First-principles data

first transition state in the aqueous cleavage of the Zn-O bond of Zn(OH)(H2O)2-OGa(OH)2(H2O) (a cluster model of an oxide of In, Ga, Zn or Sn, such as IGZO or ITO) by oxalic acid, 3 further explicit waters, etchant at 1 mol/L, a path on which the metal first binds the new group; at this point: Zn-O forms; B3LYP-D4/C-PCM; Zn-O distance (bond to the leaving group): 2.043 Å; magnitude of the imaginary frequency: 54 cm-1; Zn-O distance (forming bond): 2.988 Å; angle between the forming bond and the bond to the leaving group: 97 degrees
intermediate in the aqueous cleavage of the Zn-O bond of Zn(OH)(H2O)2-OGa(OH)2(H2O) (a cluster model of an oxide of In, Ga, Zn or Sn, such as IGZO or ITO) by H2O2 (keeping its O-O bond), 3 further explicit waters, etchant at 1 mol/L, a path on which the metal first binds the new group; at this point: with the bond whole and a new group other than water on the metal; B3LYP-D4/C-PCM; Zn-O distance (bond to the leaving group): 2.014 Å